compound  case  functional  remark  result
aqueous cleavage of the Ti-N bond of Ti(NH2)3-NHTi(NH2)3 (a cluster model of a nitrogen-rich nitride of Ti) by HCl  extra explicit H2O: 3, etchant: 1 mol/L, preassociated, pathway: direct, no adduct  ωB97M-V/C-PCM//B3LYP-D4  this method missed its lab check; includes the metal's uptake of water; the metal may hold too few waters; forms with a further bridge, which can be much lower, were left out  ΔG of the reactant complex vs. separated reactants (25 °C) -289.0 kJ/mol; ΔG_TS vs. isolated reactants (Ti–Cl formation + Ti–N scission, T = 25 °C) -227.5 kJ/mol; G(product complex) − G(separated reactants) at 25 °C -278.0 kJ/mol
water-induced Si–O bond scission in aqueous SiF3-OSiH3 (a molecular model of SiO2)  model with 3 extra explicit waters, reacting associatively in pure water  PBE0-D3(BJ)/SMD//B3LYP-D4  this method missed its lab check  ΔG of the reactant complex vs. separated reactants (25 °C) 24.1 kJ/mol; G_rel of the 1st TS (forming Si–O bond, 25 °C, zero at separated reactants) 30.8 kJ/mol; ΔG(INT1, adduct) at 25 °C relative to separated reactants 10.7 kJ/mol; second-intermediate free energy referenced to the free reactants (adduct, 25 °C) 4.5 kJ/mol; G(TS3, Si-O breaking + H transfer) − G(separated reactants) at 25 °C 31.8 kJ/mol; G(product complex) − G(separated reactants) at 25 °C 13.1 kJ/mol
the aqueous cleavage of the Si-C bond of SiF3-CH3 (a cluster model of a low-k organosilicate) by HF  3 further explicit waters, etchant at 1 mol/L, associative path  LC-ωPBE-D3(BJ)/SMD//B3LYP-D4  this method missed its lab check  ΔG of the reactant complex vs. separated reactants (25 °C) 32.7 kJ/mol; ΔG_TS1 vs. isolated reactants (Si–F bond making plus 2 H transfers, T = 25 °C) 47.1 kJ/mol; relative Gibbs energy of the intermediate adduct (25 °C, separated reactants taken as zero) 29.9 kJ/mol; Gibbs energy of the second transition state relative to the separated reactants (Si-O forms, Si-C breaks and 2 H transfers, 25 °C) 141.8 kJ/mol; G(product complex) − G(separated reactants) at 25 °C -63.3 kJ/mol
Si–C bond cleavage by HF in the low-k organosilicate cluster model Si(CH3)3-CH3 in aqueous solution  3 extra explicit H2O, [etchant] = 1 M, direct route, no adduct  PBE0-D3(BJ)/SMD//B3LYP-D4  this method missed its lab check  ΔG of the reactant complex vs. separated reactants (25 °C) 25.9 kJ/mol; ΔG‡ of the first step (H transfer) measured from the separated reactants at 25 °C 158.9 kJ/mol; relative Gibbs energy of the intermediate (bond unbroken, 25 °C, separated reactants = 0) 152.5 kJ/mol; Gibbs energy of the second transition state relative to the separated reactants (Si-F forms and Si-C breaks, 25 °C) 161.6 kJ/mol; G(product complex) − G(separated reactants) at 25 °C -79.6 kJ/mol
the aqueous cleavage of the Ga-Sb bond of GaCl2(H2O)-SbH2 (a cluster model of GaSb) by water  3 further explicit waters, in pure water, hydrolysis  ωB97M-V/C-PCM//B3LYP-D4  this method missed its lab check; includes the metal's uptake of water; the metal may hold too few waters  ΔG of the reactant complex vs. separated reactants (25 °C) -7.4 kJ/mol; ΔG‡ of the first step (H transfer) measured from the separated reactants at 25 °C 101.3 kJ/mol; free energy of the intermediate with respect to the isolated reactants at 25 °C (bond unbroken, no new group on the metal center except water) 82.8 kJ/mol; Gibbs free energy of TS2 (Ga–Sb bond cleavage) relative to the separated reactants at 25 °C 75.2 kJ/mol; G(product complex) − G(separated reactants) at 25 °C 16.3 kJ/mol
wet chemical oxidation of the In-As bond in InAs (cluster model In(OH)2(H2O)-AsH2) by aqueous Cl2  3 extra explicit H2O, [etchant] = 1 M, multistep oxidation pathway  ωB97M-V/SMD//B3LYP-D4  this method missed its lab check; includes the metal's uptake of water; the metal may hold too few waters  ΔG of the reactant complex vs. separated reactants (25 °C) 3.6 kJ/mol; Gibbs energy of the first transition state relative to the separated reactants (In-Cl forms, As-Cl forms and Cl-Cl breaks, 25 °C) 31.1 kJ/mol; Gibbs energy of the intermediate relative to the separated reactants (with the bond whole and a new group other than water on the metal after the oxidant has split, 25 °C) -253.3 kJ/mol; free energy of the second transition state (In–As bond breaking and 3 hydrogen transfers) with respect to the isolated reactants at 25 °C -236.6 kJ/mol; G(product complex) − G(separated reactants) at 25 °C -316.4 kJ/mol
Sn-O bond-breaking step in wet etching of a tin-oxo resist by aqueous HBr (cluster model Sn(CH3)(OH)2-OSn(OH)2CH3)  3 extra explicit H2O, [preassociated etchant] = 1 M, via initial coordination of the entering group to the metal  ωB97M-V/SMD//B3LYP-D4  this method missed its lab check; includes the metal's uptake of water; the metal may hold too few waters; forms with a further bridge, which can be much lower, were left out  ΔG of the reactant complex vs. separated reactants (25 °C) -40.1 kJ/mol; G_rel of the 1st TS (forming Sn–Br bond, 25 °C, zero at separated reactants) -22.3 kJ/mol; intermediate free energy referenced to the free reactants (bond not yet broken, entering group other than water bonded to the metal, 25 °C) -63.9 kJ/mol; G(product complex) − G(separated reactants) at 25 °C -40.0 kJ/mol
HF2⁻ attack on cluster-modeled low-k organosilicate (Si(CH3)3-CH3) in water with Si-C bond rupture  3 extra explicit H2O, [etchant] = 1 M, direct route, no adduct  r2SCAN-D4/SMD//B3LYP-D4  this method missed its lab check  ΔG of the reactant complex vs. separated reactants (25 °C) 28.8 kJ/mol; Gibbs energy of the transition state relative to the separated reactants (Si-F forms, Si-C breaks and H transfer, 25 °C) 167.6 kJ/mol; G(product complex) − G(separated reactants) at 25 °C -70.0 kJ/mol